Simulation summary

ordered In0.5Ga0.5S0.5Se0.5 in R3m, freestanding sheet, 2-layer | DFT-LDA | cleavage energy: 0.2 J/m²
CuSnO2 in P4mm, freestanding sheet, 2-layer | DFT-LDA (remark: doubtful) | cleavage energy: 0.2 J/m²